Simulation summary

According to rev-vdW-DF2, a parallel bilayer of Bi2Te3 in AbCaB AbCaB stacking (sites lettered from the bottom, anions in capitals) (remark: not checked against measurements) has an interlayer shear mode (SM) frequency for rigid layers of 8.6 cm^-1 and an interlayer breathing frequency ωLB in the rigid-layer model of 18.1 cm^-1. At the rev-vdW-DF2 level, a bilayer of H-MoSTe (Te-Mo-S from the bottom) on H-MoSTe (S-Mo-Te from the bottom) in AbA CbC stacking (sites lettered from the bottom, anions in capitals) (remark: not checked against measurements) shows an interlayer shear mode (SM) frequency for rigid layers of 6.0 cm^-1 and an interlayer breathing frequency ωLB in the rigid-layer model of 25.7 cm^-1. At the r2SCAN+rVV10 level, an antiparallel ZnCl₂/PtS₂ heterobilayer (CdI₂-type ZnCl₂ on top) in AbC BaC stacking (stacking order: bottom → top, anions: uppercase, in-plane lattices: strained to match) (remark: not checked against measurements; rough, as the fitted sliding curve is poor) shows an interlayer shear mode (SM) frequency for rigid layers of 16.6 cm^-1.